Simulation summary

DFT (r2SCAN) run on VRe2Si2 (space group I4/mmm), interstitial H finished: binding energy E_b of one inserted H atom = -0.70 eV, ΔV_rel(H_i) = 3.8 Å^3, change in the cell's net magnetic moment due to a single hydrogen interstitial = 1.14 Bohr magnetons